r2SCAN+rVV10 gives the (116) face of chalcopyrite CdGeAs2 an E_surf of 0.75 J m-2.
r2SCAN gives the (10-17) surface of V2Mn2C3 (space group R-3m) an E_surf of 1.64 J m-2.
r2SCAN predicts that Ti4N (space group Cmmm) has a magnetic moment of 0.00 μ_B/atom.
r2SCAN+rVV10 gives TiWO5 (space group P212121) a V/N of 11.2 Å3/atom.